Computed values

- gas-phase AlCl3···AlH(CH3)2 adduct formed prior to ligand exchange to AlHCl2 and Al(CH3)2Cl, spin-zero state: r²SCAN-D4//ωB97X-D3(BJ) (remark: not checked against measurements) 298 K enthalpy referenced to the isolated reactants -124.9 kJ mol⁻¹
- Si, H_i-Au_Si, total magnetic moment 1 μB for q = -1 and 0 μB for q = -2: DD-r²SCAN (-/2-) defect level above the top of the valence band 1.02 eV, (-/2-) defect level below the bottom of the conduction band 0.13 eV
- the gas-phase abstraction MoO2I2 + SiH3 → MoO2I + SiH3I: collision-limit rate theory on PW6B95-D3(BJ)//ωB97X-D3(BJ) (remark: not checked against measurements; no saddle was found, and the real rate may be far lower) log10 of an upper bound on the high-pressure-limit rate coefficient in cm³ molecule⁻¹ s⁻¹ at 100 °C -9.4, log10 of an upper bound on the high-pressure-limit rate coefficient in cm³ molecule⁻¹ s⁻¹ at 200 °C -9.3, log10 of an upper bound on the high-pressure-limit rate coefficient in cm³ molecule⁻¹ s⁻¹ at 300 °C -9.3, log10 of an upper bound on the high-pressure-limit rate coefficient in cm³ molecule⁻¹ s⁻¹ at 400 °C -9.3
- vacancy-compensated Sb-doped HfO2 in the antipolar Pbca structure, 18.8% Sb on cation sites, 4.69% V_O on O sites, stress-free, Hf26Sb6O61 SQS supercell, one configuration: DFT-LDA (remark: not checked against measurements; a more distorted form of the stress-free antipolar phase is lower) calculated Eg (counting any defect levels) 2.01 eV